First-principles data

an O vacancy with added 2 F near the interface of orthorhombic Hf0.5Zr0.5O2(100) on amorphous SiO2, 1.9 Å into the amorphous SiO2 from interface 1 | HSE06 (remark: one site in one model; not checked against measurements) | binding energy (positive if bound) relative to 2 separate atoms of interstitial F 5.9 Å into the amorphous SiO2 (Fermi level at mid-gap of orthorhombic Hf0.5Zr0.5O2) 4.98 eV | binding energy (positive if bound) relative to 2 separate atoms of interstitial F 5.9 Å into the amorphous SiO2 (Fermi level at the CBM of orthorhombic Hf0.5Zr0.5O2) -0.59 eV